{"formula": "In-terminated InP(001) capped with Al2O3", "case": "O atom (bonded to 2 Al at 1.81 to 1.85 Å and 1 In at 2.14 Å; 0.7 Å into the amorphous Al2O3 from the interface) in a stack", "xc": "HSE06", "remark": "one small model of the interface", "ground-state O partial charge from intrinsic atomic orbitals [e]": -0.88}
{"formula": "non-crystalline Al2O3 layer over a non-crystalline In3GaZn2O8 underlayer", "case": "O atom (bonded to 1 Al at 1.74 Å and 2 In at 2.00 to 2.14 Å; 2.2 Å into the amorphous In3GaZn2O8 from the interface) in a stack", "xc": "HSE06", "remark": "one small model of the interface", "ground-state O partial charge from intrinsic atomic orbitals [e]": -0.88}
{"formula": "non-crystalline Al2O3 layer over a non-crystalline InGa3Zn2O8 underlayer", "case": "O atom (bonded to 2 Al at 1.76 to 1.91 Å and 1 In at 2.11 Å; 0.9 Å into the amorphous Al2O3 from the interface) in a stack", "xc": "HSE06", "remark": "one small model of the interface", "ground-state O partial charge from intrinsic atomic orbitals [e]": -0.88}
{"formula": "simulation model 2 of a non-crystalline SiO2 layer over non-crystalline InGaZnO4", "case": "O atom (bonded to 1 Si at 1.59 Å and 1 In at 2.05 Å with an angle of 128°; 1.8 Å into the amorphous SiO2 from the interface) in a stack", "xc": "HSE06", "remark": "one small model of the interface", "ground-state O partial charge from intrinsic atomic orbitals [e]": -0.93}
{"formula": "Al2O3 film on the Al0.25Ga0.75N(0001) substrate", "case": "O atom (bonded to 3 Al at 1.76 to 1.86 Å; 2.9 Å from the defect's centre; 1.3 Å into the amorphous Al2O3 from the interface at the N face (000-1) of Al0.25Ga0.75N) at an O vacancy (charge 0; 3.9 Å into the amorphous Al2O3 from the interface at the N face (000-1) of Al0.25Ga0.75N) in a stack", "xc": "HSE06", "remark": "one small model of the interface; the glass has partly ordered", "ground-state O partial charge from intrinsic atomic orbitals [e]": -0.90}
{"formula": "non-crystalline Y2O3 layer over a non-crystalline SiO2 underlayer", "case": "O atom (bonded to 1 Si at 1.61 Å and 3 Y at 2.33 to 2.79 Å; at the interface) in a stack", "xc": "HSE06", "remark": "one small model of the interface", "ground-state O partial charge from intrinsic atomic orbitals [e]": -0.89}
{"formula": "Si4O5N2/Si(001) stack", "case": "O atom (bonded to 2 Si at 1.62 to 1.63 Å with an angle of 125°; 5.4 Å into the amorphous Si4O5N2 from the interface) in a stack", "xc": "HSE06", "remark": "one small model of the interface", "ground-state O partial charge from intrinsic atomic orbitals [e]": -0.91}
{"formula": "amorphous HfO2 on amorphous SiO2", "case": "O atom (bonded to 1 Si at 1.62 Å and 2 Hf at 2.18 to 2.21 Å; 0.6 Å into the amorphous SiO2 from the interface) in a stack", "xc": "HSE06", "remark": "one small model of the interface", "ground-state O partial charge from intrinsic atomic orbitals [e]": -0.85}
{"formula": "Al2O3-covered 4H-SiC(0001)", "case": "O atom (bonded to 3 Al at 1.74 to 1.84 Å; 4.1 Å into the amorphous Al2O3 from the interface at the C face (000-1) of 4H-SiC) in a stack", "xc": "HSE06", "remark": "one small model of the interface", "ground-state O partial charge from intrinsic atomic orbitals [e]": -0.90}
{"formula": "amorphous Al2O3 on amorphous InGaZn4O7", "case": "O atom (bonded to 3 Al at 1.79 to 1.93 Å; 3.6 Å into the amorphous Al2O3 from the interface) in a stack", "xc": "HSE06", "remark": "one small model of the interface", "ground-state O partial charge from intrinsic atomic orbitals [e]": -0.89}
{"formula": "orthorhombic Hf0.5Zr0.5O2(100)/amorphous SiO2 stack", "case": "O atom (bonded to 2 Hf at 2.13 to 2.20 Å and 2 Zr at 2.13 to 2.27 Å; 5.3 Å into the orthorhombic Hf0.5Zr0.5O2 from the interface) in a stack", "xc": "HSE06", "remark": "one small model of the interface; the alloy is an ordered stand-in", "ground-state O partial charge from intrinsic atomic orbitals [e]": -0.79}
{"formula": "HfO2 on Si(001) with a nitrided SiO2 interfacial layer", "case": "O atom (bonded to 2 Si at 1.64 to 1.69 Å with an angle of 144°; 3.4 Å from the defect's centre; 1.2 Å into the amorphous SiO2 from the Si/SiO2 interface at the channel's lower face) at a Si dangling bond (backed by three Si) (charge 0; spin moment 1 μB; 0.5 Å into the Si from the Si/SiO2 interface at the channel's lower face) in a stack", "xc": "HSE06", "remark": "one small model of the interface", "ground-state O partial charge from intrinsic atomic orbitals [e]": -0.89}
{"formula": "non-crystalline HfO2 layer over a non-crystalline In3GaZn2O8 underlayer", "case": "O atom (bonded to 1 H at 0.97 Å and 2 Hf at 2.18 to 2.25 Å; bonded to the added H; 1.2 Å into the amorphous HfO2 from the interface) at an O vacancy with added H (charge +3; 0.3 Å into the amorphous HfO2 from the interface) in a stack", "xc": "HSE06", "remark": "one small model of the interface; includes a wider rearrangement of the stack; atoms move off their sites; the passivant doesn't stay bonded at the defect", "ground-state O partial charge from intrinsic atomic orbitals [e]": -0.83}
{"formula": "amorphous Al2O3 on β-Ga2O3(-201)", "case": "O atom (bonded to 3 Ga at 1.83 to 1.95 Å; 6.0 Å into the β-Ga2O3 from the interface) in a stack", "xc": "HSE06", "remark": "one small model of the interface; the glass has partly ordered", "ground-state O partial charge from intrinsic atomic orbitals [e]": -0.77}
{"formula": "non-crystalline Al2O3 layer over a non-crystalline SiO2 underlayer", "case": "O atom (bonded to 1 Si at 1.61 Å and 1 Al at 1.72 Å with an angle of 122°; 4.0 Å from the defect's centre; 0.8 Å into the amorphous SiO2 from the interface) at interstitial H (charge -1; 0.3 Å into the amorphous SiO2 from the interface) in a stack", "xc": "HSE06", "remark": "one small model of the interface; includes a wider rearrangement of the stack; atoms move off their sites", "ground-state O partial charge from intrinsic atomic orbitals [e]": -0.94}
{"formula": "amorphous HfO2/monolayer WS2 stack", "case": "O atom (bonded to 2 Hf at 1.97 to 1.98 Å with an angle of 133°; 2.2 Å into the amorphous HfO2 from the interface) in a stack", "xc": "HSE06 on HSE06+D3(BJ) geometries", "remark": "one small model of the interface", "ground-state O partial charge from intrinsic atomic orbitals [e]": -0.75}
{"formula": "non-crystalline ZrO2 layer over a non-crystalline SiO2 underlayer", "case": "O atom (bonded to 2 Si at 1.57 Å with an angle of 173°; 6.1 Å into the amorphous SiO2 from the interface) in a stack", "xc": "HSE06", "remark": "one small model of the interface", "ground-state O partial charge from intrinsic atomic orbitals [e]": -0.93}
{"formula": "4H-SiC/SiO2 heterostructure formed on the polar faces", "case": "O atom (bonded to 2 Si at 1.61 to 1.67 Å with an angle of 118°; 1.7 Å from the defect's centre; 3.0 Å into the amorphous SiO2 from the interface at the Si face (0001) of 4H-SiC) at a Si dangling bond (backed by three O) (charge 0; spin moment 1 μB; 4.6 Å into the amorphous SiO2 from the interface at the Si face (0001) of 4H-SiC) in a stack", "xc": "HSE06", "remark": "one small model of the interface", "ground-state O partial charge from intrinsic atomic orbitals [e]": -0.91}
{"formula": "amorphous SiO2 on rutile SnO2(101)", "case": "O atom (bonded to 2 Sn at 1.95 to 1.97 Å with an angle of 134°; 3.1 Å into the rutile SnO2 from the interface) in a stack", "xc": "HSE06", "remark": "one small model of the interface", "ground-state O partial charge from intrinsic atomic orbitals [e]": -0.94}
{"formula": "SiO2 on Si3N4", "case": "O atom (bonded to 2 Si at 1.61 to 1.67 Å with an angle of 125°; 2.3 Å from the defect's centre; 0.8 Å into the amorphous Si3N4 from the interface) at a Si dangling bond (backed by two N and one O) with added Cl (charge 0; 0.1 Å into the amorphous SiO2 from the interface) in a stack", "xc": "HSE06", "remark": "one small model of the interface", "ground-state O partial charge from intrinsic atomic orbitals [e]": -0.89}
{"formula": "atomistic model 2 of SiO2 on the (001) surface of silicon", "case": "O atom (bonded to 2 Si at 1.62 to 1.64 Å with an angle of 145°; 3.4 Å from the defect's centre; 1.4 Å into the amorphous SiO2 from the interface) at a Si dangling bond (backed by three Si, a model of the Pb1 centre) (charge 0; spin moment 1 μB; 1.1 Å into the Si from the interface) in a stack", "xc": "HSE06", "remark": "one small model of the interface", "ground-state O partial charge from intrinsic atomic orbitals [e]": -0.90}
{"formula": "Al2O3 film on the GaN(0001) substrate", "case": "O atom (bonded to 3 Al at 1.72 to 1.89 Å; 3.7 Å from the defect's centre; 2.9 Å into the amorphous Al2O3 from the interface at the Ga face (0001) of GaN) at an O vacancy (charge 0; 2.7 Å into the amorphous Al2O3 from the interface at the Ga face (0001) of GaN) in a stack", "xc": "HSE06", "remark": "one small model of the interface; the glass has partly ordered", "ground-state O partial charge from intrinsic atomic orbitals [e]": -0.91}
{"formula": "In-terminated InP(001) capped with HfO2", "case": "O atom (bonded to 2 Hf at 2.02 to 2.27 Å and 1 In at 2.17 Å; 1.6 Å into the amorphous HfO2 from the interface) in a stack", "xc": "HSE06", "remark": "one small model of the interface", "ground-state O partial charge from intrinsic atomic orbitals [e]": -0.81}
{"formula": "amorphous Al2O3 on monolayer MoS2", "case": "O atom (bonded to 2 Al at 1.70 to 1.73 Å with an angle of 130°; 1.9 Å into the amorphous Al2O3 from the interface) in a stack", "xc": "HSE06 on HSE06+D3(BJ) geometries", "remark": "one small model of the interface", "ground-state O partial charge from intrinsic atomic orbitals [e]": -0.97}
{"formula": "orthorhombic HfO2(100)/amorphous Al2O3 stack", "case": "O atom (bonded to 4 Hf at 2.10 to 2.27 Å; 5.4 Å into the orthorhombic HfO2 from the interface) in a stack", "xc": "HSE06", "remark": "one small model of the interface", "ground-state O partial charge from intrinsic atomic orbitals [e]": -0.78}
{"formula": "amorphous HfO2/monolayer MoS2 stack", "case": "O atom (bonded to 4 Hf at 2.09 to 2.43 Å; 2.6 Å from the defect's centre; 3.0 Å into the amorphous HfO2 from the interface) at an O dangling bond (backed by two Hf) (charge -1; 1.2 Å into the amorphous HfO2 from the interface) in a stack", "xc": "HSE06 on HSE06+D3(BJ) geometries", "remark": "one small model of the interface", "ground-state O partial charge from intrinsic atomic orbitals [e]": -0.80}
{"formula": "Al2O3/In0.5Ga0.5As(001) stack (cation-terminated substrate)", "case": "O atom (bonded to 2 Al at 1.72 to 1.74 Å with an angle of 149°; 1.6 Å from the defect's centre; 5.1 Å into the amorphous Al2O3 from the interface) at an O vacancy (charge +2; 4.5 Å into the amorphous Al2O3 from the interface) in a stack", "xc": "HSE06", "remark": "one small model of the interface; the alloy is an ordered stand-in", "ground-state O partial charge from intrinsic atomic orbitals [e]": -0.92}
{"formula": "SiO2 on diamond(111)", "case": "O atom (bonded to 1 C at 1.41 Å and 1 Si at 1.61 Å with an angle of 115°; 0.7 Å into the amorphous SiO2 from the interface) in a stack", "xc": "HSE06", "remark": "one small model of the interface", "ground-state O partial charge from intrinsic atomic orbitals [e]": -0.66}
{"formula": "Al2SiO5 on GaN(0001)", "case": "O atom (bonded to 1 Si at 1.66 Å and 1 Al at 1.71 Å with an angle of 145°; 1.2 Å into the amorphous Al2SiO5 from the interface at the N face (000-1) of GaN) in a stack", "xc": "HSE06", "remark": "one small model of the interface", "ground-state O partial charge from intrinsic atomic orbitals [e]": -0.92}
{"formula": "SiO2 film on the GaN(1-100) substrate", "case": "O atom (bonded to 2 Si at 1.61 Å with an angle of 119°; 1.6 Å into the amorphous SiO2 from the interface) in a stack", "xc": "HSE06", "remark": "one small model of the interface", "ground-state O partial charge from intrinsic atomic orbitals [e]": -0.91}
{"formula": "Al2O3 on In-terminated InAs(001)", "case": "O atom (bonded to 3 Al at 1.81 to 1.92 Å; 5.3 Å into the amorphous Al2O3 from the interface) in a stack", "xc": "HSE06", "remark": "one small model of the interface", "ground-state O partial charge from intrinsic atomic orbitals [e]": -0.88}
{"formula": "non-crystalline Al2O3 layer over a non-crystalline InGaZnO4 underlayer", "case": "O atom (bonded to 4 Al at 1.85 to 1.98 Å; 4.0 Å from the defect's centre; 1.1 Å into the amorphous Al2O3 from the interface) at an O vacancy (charge +2; 5.1 Å into the amorphous Al2O3 from the interface) in a stack", "xc": "HSE06", "remark": "one small model of the interface; includes a wider rearrangement of the stack", "ground-state O partial charge from intrinsic atomic orbitals [e]": -0.86}